Computed values

Formula; Symmetry; Functional; Result
cubic NaAg3HfSe4; P-43m, #215; r2SCAN+rVV10; "m*_DOS (electrons) 0.29 mₑ; effective density of states in the conduction band at 300 K 3.8e+18 cm⁻³; E_CB2 − E_CB1 1.10 eV; valence-band hole effective mass 0.78 mₑ; hole density-of-states effective mass 1.9 mₑ; effective DOS N_v (T = 300 K) 6.3e+19 cm⁻³"
K2ReBr4Cl2; C2/m; r2SCAN+rVV10; heat of formation -1.33 eV per atom
triclinic CaWON2; P1, #1; HSE06; calculated band gap 3.54 eV
rhombohedral FrAgF6; R-3m, #166; r2SCAN; ΔE(VB1–VB2) 0.00 eV
rhombohedral Sc3Ni4Zn; R-3m, #166; r2SCAN; heat of formation -0.41 eV per atom
tetragonal AgCNH2S2; I-42d, #122; r2SCAN; cell volume per atom 14.0 Å³/atom
tetragonal Ca2Pd3PtGa4; P-4m2, #115; r2SCAN; "ħω_p 4.56 eV; RMS Fermi velocity 5.54 ×10⁵ m/s; product of electrical resistivity ρ and carrier mean free path λ 14.1 ×10⁻¹⁶ Ω m²; smallest intraband plasma frequency 4.04 eV; largest principal plasma frequency 4.81 eV; product of resistivity and electron mean free path along the most favourable axis 12.0 ×10⁻¹⁶ Ω m²"
tetragonal MoCoRu2; P4/mmm, #123; r2SCAN; largest sphere-integrated spin magnetic moment 1.24 μ_B
monoclinic Ba2MgSn3; Cm, #8; r2SCAN; "orbital-resolved DOS at E_F for Ba 5d (eV⁻¹ per Ba atom) 0.11; orbital-resolved DOS at E_F for Sn 5s (eV⁻¹ per Sn atom) 0.020; orbital-resolved DOS at E_F for Sn 5p (eV⁻¹ per Sn atom) 0.087"
Ca2Ga2Al; C2/m; r2SCAN; "V_zz at the Al nucleus 0.98 ×10²¹ V/m²; EFG asymmetry (Al) 0.80; size of the Al NMR quadrupolar coupling C_Q 3.47 MHz; highest NQR transition frequency for Al 0.948 MHz"
Fr3PaF8; I4/mmm; r2SCAN shifted to the HSE06 gap; "n_∞ 1.54; ε_∞ 2.37; real refractive index (589 nm) 1.55; long-wavelength Δn 0.001; birefringence at a wavelength of 589 nm 0.001; V_d 65"
orthorhombic Ba5Ga4Se10; Fmm2, #42; r2SCAN+rVV10; heat of formation -1.63 eV per atom